HSE06+D3(BJ) predicts that tetragonal Hf3Te2 in I4/mmm (-0.75% biaxial strain in the (001) plane) has an atomic volume of 23 Å³ per atom.
r2SCAN+rVV10 gives trigonal Fe7Al2 in P-3m1 a total magnetic moment per atom of 1.9 μB/atom.
CHGNet 0.3.0 (machine-learned potential) gives Ruddlesden-Popper Ba2SnO4 in I4/mmm (+4.5% shear strain between [001] and [100]) (remark: without LO-TO splitting) a highest-frequency Γ mode without LO–TO splitting of 519 cm⁻¹.
TASK gives monoclinic Ca2ZrSnN4 in P2/m an orientationally averaged effective hole mass (harmonic average) of 0.470 m0.
r2SCAN predicts that Ti3CuRh2 in P4/mmm has a unit-cell edge length a of 3.068 Å, a unit cell dimension c of 9.284 Å, a density ρ of 7.849 g cm⁻³, an average distance from each atom to its closest neighbor of 2.657 Å and an average bond length from Cu to its 8 closest atoms of 2.646 Å.
r2SCAN predicts that TiNiAl in P63/mmc has a formation energy from the elements of -0.5 eV per atom.
HSE06 gives rhombohedral Ti2AuC in R3m (remark: without LO-TO splitting) a highest-frequency Γ mode without LO–TO splitting of 646 cm⁻¹.
MS0 predicts that monoclinic MgCu2SiS3Se in Cm has an effective mass of electrons of 0.25 m0.
TASK gives rhombohedral Li4BaSb2 in R-3m an orientationally averaged effective hole mass (harmonic average) of 0.414 m0.
PET-OMat-S (machine-learned potential) predicts that tetragonal Pd5Ni in P4/mmm has a formation energy from the elements of 0.0 eV per atom.
r2SCAN predicts that β-BeO (+4.5% uniaxial strain along [100]) has a unit cell dimension c of 2.666 Å, a density ρ of 2.855 g cm⁻³, an average distance from each atom to its closest neighbor of 1.622 Å, a minimum first-shell coordination distance d_min of Be of 1.622 Å, a longest Be–X distance (X = first-shell neighbor) of 1.711 Å and an avg. transverse strain εT of -1.056 %. In experiments on unstrained BeO (β, P42/mnm), a = 4.75, c = 2.74 Å (high-temperature phase, prepared at 2100 C, X-ray diffraction). In experiments on unstrained BeO (β, tetragonal, P42/mnm), the density is 2.69 g/cm³ (theoretical density, high-temperature phase).
LDA gives rhombohedral Ca2PtGaO6 in R-3 (at 4 GPa) an atomic volume of 11 Å³ per atom.